First-principles data

Calculations on an ordered monolayer of the phosphonic acid C8H19O3P (R-PO(OH)2 → RPO3* + H2, R = octyl) on clean Ta(110) single-crystal surface (molecular coverage 3.72 nm⁻², 2 per periodic cell) with rev-vdW-DF2 (remark: this kind of calculation missed its lab check; such tilts were far too large) yield a mean tilt of the tails from the surface normal of 50.5 degrees.

Calculations on an ordered monolayer of the sulfonic acid C8H18O3S (R-SO3H → RSO3* + H*, R = octyl, H* on a surface anion) on adsorbate-free rutile-type GeO2(110) (molecular coverage 3.74 nm⁻², 2 per periodic cell) with rev-vdW-DF2 (remark: this kind of calculation missed its lab check; sensitive to the slab's thickness; such tilts were far too large) yield a mean tilt of the tails from the surface normal of 43 degrees.

Calculations on an ordered monolayer of the phosphonic acid C6H7O3P (R-PO(OH)2 → RPO3H* + H*, R = phenyl, H* on a surface anion) on clean α-Al2O3(1-102) surface (molecular coverage 4.11 nm⁻², 2 per periodic cell) with rev-vdW-DF2 (remark: this kind of calculation missed its lab check; such tilts were far too large; protons moved, so the layer isn't quite the equation's product) yield a mean tilt of the tails from the surface normal of 28.5 degrees.

Calculations on an ordered monolayer of C6H6O (R-OH → RO* + H*, R = phenyl, H* on a surface anion) on bare MgO(100) (3.25 molecules per nm², 2 per cell) with rev-vdW-DF2 (remark: this kind of calculation missed its lab check; such tilts were far too large; protons moved, so the layer isn't quite the equation's product) yield a mean tilt of the tails from the surface normal of 57 degrees.

Calculations on an ordered monolayer of the thiol C11H25NS (R-SH → RS* + ½ H2, R = 11-aminoundecyl) on bare RuAl(110) (5.32 molecules per nm², 2 per cell) with rev-vdW-DF2 (remark: this kind of calculation missed its lab check; r2SCAN+rVV10's magnetism here may be an artefact; such tilts were far too large) yield a mean tilt of the tails from the surface normal of 28 degrees.

Calculations on an ordered monolayer of the phosphonic acid C8H19O3P (R-PO(OH)2 → RPO3H* + H*, R = octyl, H* on a surface anion) on unfunctionalized GaN(10-10) (molecular coverage 2.43 nm⁻², 2 per periodic cell) with rev-vdW-DF2 (remark: this kind of calculation missed its lab check; such tilts were far too large; protons moved, so the layer isn't quite the equation's product) yield a mean tilt of the tails from the surface normal of 66 degrees.

With rev-vdW-DF2, we obtain for an ordered monolayer of the phosphonic acid C12H27O3P (R-PO(OH)2 → RPO3H* + ½ H2, R = dodecyl) on uncoated beta-Mo2N(001) (molecular coverage 3.69 nm⁻², 2 per periodic cell) (remark: this kind of calculation missed its lab check; r2SCAN+rVV10's magnetism here may be an artefact; such tilts were far too large; protons moved, so the layer isn't quite the equation's product) a mean tilt of the tails from the surface normal of 46.5 degrees.

With rev-vdW-DF2, we obtain for an ordered monolayer of the alcohol C12H26O (R-OH → RO* + H*, R = dodecyl, H* on a surface anion) on unfunctionalized RuO2(110) (molecular coverage 3.4 nm⁻², 2 per periodic cell) (remark: this kind of calculation missed its lab check; r2SCAN+rVV10's magnetism here may be an artefact; such tilts were far too large; without spin, though the layer may be magnetic) a mean tilt of the tails from the surface normal of 54 degrees.

Calculations on an ordered monolayer of the amine C4H11N (R-NH2 → RNH2*, R = butyl) on bare Ti(0001) (5.39 molecules per nm², 2 per cell) with rev-vdW-DF2 (remark: this kind of calculation missed its lab check; r2SCAN+rVV10's magnetism here may be an artefact; such tilts were far too large; without spin, though the layer may be magnetic) yield a mean tilt of the tails from the surface normal of 4.5 degrees.

Calculations on an ordered monolayer of the phosphonic acid C11H25O4P (R-PO(OH)2 → RPO3H* + ½ H2, R = 11-hydroxyundecyl) on clean Ag(111) single-crystal surface (molecular coverage 3.97 nm⁻², 2 per periodic cell) with rev-vdW-DF2 (remark: this kind of calculation missed its lab check; such tilts were far too large) yield a mean tilt of the tails from the surface normal of 45.5 degrees.

With rev-vdW-DF2, we obtain for an ordered monolayer of the phosphonic acid C6H2F5O3P (R-PO(OH)2 → RPO3H* + ½ H2, R = pentafluorophenyl) on unfunctionalized TiN(100) (molecular coverage 3.74 nm⁻², 2 per periodic cell) (remark: this kind of calculation missed its lab check; such tilts were far too large) a mean tilt of the tails from the surface normal of 48 degrees.

With rev-vdW-DF2, we obtain for an ordered monolayer of the carboxylic acid C19H38O2 (R-COOH → RCOO* + ½ H2, R = octadecyl) on clean Ru(0001) single-crystal surface (molecular coverage 4.54 nm⁻², 2 per periodic cell) (remark: this kind of calculation missed its lab check; such tilts were far too large) a mean tilt of the tails from the surface normal of 38.5 degrees.

Calculations on an ordered monolayer of the carboxylic acid C19H38O2 (R-COOH → RCOO* + ½ H2, R = octadecyl) on bare Al(111) (4.15 molecules per nm², 2 per cell) with rev-vdW-DF2 (remark: this kind of calculation missed its lab check; such tilts were far too large) yield a mean tilt of the tails from the surface normal of 44 degrees.

With rev-vdW-DF2, we obtain for an ordered monolayer of the aminosilane C15H36N2Si (O-H* + R-SiMe2(NMe2) → O-SiMe2R* + HNMe2, R = 11-aminoundecyl) on α-quartz SiO2(0001) with a surface concentration of geminal silanols of 9.7 × 10¹⁴ cm⁻² (molecular coverage 2.44 nm⁻², 2 per periodic cell) (remark: this kind of calculation missed its lab check; such tilts were far too large) a mean tilt of the tails from the surface normal of 58.5 degrees.

With rev-vdW-DF2, we obtain for an ordered monolayer of the phosphonic acid C18H39O3P (R-PO(OH)2 → RPO3H* + H*, R = octadecyl, H* on a surface anion) on bare hexagonal La2O3(0001) (molecular coverage 4.99 nm⁻², 2 per periodic cell) (remark: this kind of calculation missed its lab check; such tilts were far too large; protons moved, so the layer isn't quite the equation's product; includes a rearrangement of the surface) a mean tilt of the tails from the surface normal of 39.5 degrees.

With rev-vdW-DF2, we obtain for an ordered monolayer of the phosphonic acid C4H11O3P (R-PO(OH)2 → RPO3H* + H*, R = butyl, H* on a surface anion) on adsorbate-free rutile-type SnO2(110) (molecular coverage 4.66 nm⁻², 2 per periodic cell) (remark: this kind of calculation missed its lab check; sensitive to the slab's thickness; such tilts were far too large; not every molecule is bonded to the surface; protons moved, so the layer isn't quite the equation's product) a mean tilt of the tails from the surface normal of 35.5 degrees.